Computed values

[LAK ΔSCF on r²SCAN geometries] amorphous InGaZnO4 (a-InGaZnO4), O atom (of a hydroxyl; neighbours Ga at 1.96 Å (which has 4 O), Zn at 2.03 Å (4 O), In at 2.48 Å (5 O); H at 0.983 Å; 0.98 Å from the defect) at interstitial H (charge -1; as a hydroxyl; nearest metals Zn at 2.3 Å, Ga at 2.4 Å, Zn at 2.6 Å, Ga at 2.7 Å and Zn at 2.7 Å) (remark: a learned potential made the glass; the structure isn't a minimum in HSE06; it may ionize in a larger cell; metals trap two of the electrons, and in HSE06 such forms are almost never as stable as charge +1; includes a lasting rearrangement of the glass; without the cell's charged background, about 0.2 eV higher per unit of positive charge): ΔBE(O 1s) relative to the O mean in the defect-free film = 1.72 eV